Simulation summary

Q: What does PBE give for a (001) slab of SnGe in Pmma (12.3 Å thick hydrogen-passivated film)?
A: The work function φ is 4.49 eV.